DFT results

r2SCAN predicts that the barium gold niobium sulfide BaAu$_2$NbS$_4$ (#1) (remark: the magnetic order is undecided) has a largest atomic magnetic moment of 0.22 Bohr magnetons, a magnitude of the spin polarisation of the Fermi-level density of states of 2 % and an energy of the lowest non-ferromagnetic order relative to the ferromagnetic state of 0.0 meV per magnetic atom.

r2SCAN+rVV10 predicts that the palladium gallium sulfide PdGaS$_3$ (#84) has an average volume per atom of 22.9 A^3/atom.

r2SCAN gives the (103) surface of iridium molybdenum oxide Ir$_2$MoO$_6$ (#136) a surface energy of 1.69 J/m².

r2SCAN predicts that the hafnium boride Hf$_5$B$_2$ (#139) has a ρ$_{calc}$ of 11.98 g/cm3, an energy relative to competing phases of 174 meV atom⁻¹, an atomization energy per atom of 6.60 eV atom⁻¹ and a N(E$_F$) of 0.85 per eV per atom.